DFT results

Q: What does LAK on r2SCAN geometries give for an In atom (bonded to 5 O; to 6 O without the defect; 2.53 Å from the defect) at an O vacancy (charge 0; the missing O was bonded to 3 In and 1 Ga; nearest metals In at 1.9 Å, In at 2.2 Å, In at 2.5 Å, Ga at 3.1 Å and Ga at 3.5 Å) in amorphous In-Ga-O with In:Ga = 3:1 (remark: such values missed their lab check, which had only other elements; a learned potential made the glass; it may ionize in a larger cell; includes a lasting rearrangement of the glass; the sign means little, as η is near 1)?
A: The ¹¹⁵In C_Q is 282 MHz.